Computed values

With r²SCAN+rVV10 shifted to the HSE06 gap, we obtain for (NH<sub>4</sub>)<sub>2</sub>Zn<sub>2</sub>P<sub>6</sub>O<sub>18</sub>·8H<sub>2</sub>O (P-1) a long-wavelength limit of the optical refractive index n<sub>∞</sub> of 1.53, an electronic part of the relative permittivity (ε<sub>el</sub>) of 2.34, an index of refraction n for 589 nm light of 1.54, a birefringence Δn at long wavelengths of 0.037, a birefringence at a wavelength of 589 nm of 0.038 and an Abbe number V<sub>d</sub> of 85.

With DFT-r2SCAN, we obtain for Ag<sub>2</sub>PdIrF<sub>8</sub> (P-1) a C<sub>24</sub> of -2.0 GPa, a C<sub>25</sub> of -0.1 GPa, a C<sub>26</sub> of -11.7 GPa, a C<sub>34</sub> of 1.0 GPa, a C<sub>35</sub> of -4.0 GPa and a C<sub>36</sub> of -9.0 GPa.

Calculations on AuTeO<sub>4</sub> (C2/m) with DFT-r2SCAN yield a formation enthalpy of -0.60 eV/atom.

Calculations on K<sub>4</sub>H<sub>3</sub>F (Pm-3m) with DFT-r2SCAN yield a ΔE<sub>hull</sub> of 9 meV per atom, an atomization energy per atom of 2.35 eV/atom and a mass density of 1.75 g/cm3.

Calculations on BaCuSn<sub>2</sub> (Cmcm) with DFT-r2SCAN yield a volume of 27.2 Å³ per atom.

With DFT-r2SCAN, we obtain for Zr8Rh3Cu (P4/mmm) an imaginary dielectric function ε<sub>2</sub> (interband only) at 3 eV of 15 and an imaginary dielectric function ε<sub>2</sub> (interband only) at 5 eV of 11.

With r²SCAN+U, we obtain for AgPbFeF6 (P42nm) a Fe-projected spin moment magnitude from a calculation with spin-orbit coupling of 4.08 Bohr magnetons.

With r²SCAN+rVV10, we obtain for Tl3Ba2UTe6 (No. 12) a maximum integrated spin magnetization within an atomic sphere of 1.75 Bohr magnetons.